Calculated properties

crystal	space group	method	remark	result
FeMn3Ni12	Im-3m	PBEsol+DMFT	-	largest lasting magnetic moment of any d shell in the paramagnetic regime 3.366 μB; largest equal-time local magnetic moment of any d shell 3.561 μB
AgBa4P	P2/m	DFT (r2SCAN)	-	mean distance d_avg of the 6 nearest atoms from the Ag site 3.366 Å
C6VZr5	C2/m	DFT (LDA)	doubtful: it includes the strain energy of another functional's geometry	heat of formation -0.83 eV per atom
Cu3Hg4	I4/mmm	DFT-PBEsol	-	volume per atom 16.8 Å³ per atom
Ba2Sc2O5	P4/mmm	DFT-PBEsol	-	volume per atom 15.4 Å³ per atom
Sb4Se7Si	P-3m1	optB88-vdW	-	volume per atom 27.1 Å³ per atom
Ge3Ru4Si3	C222	hybrid DFT (HSE06)	-	calculated energy gap 0.85 eV
FePtNi2Si5	Imm2	N12	-	N(E) within ~0.2 eV of EF 0.515 states/eV per atom; spin polarisation near the Fermi level -3.13 %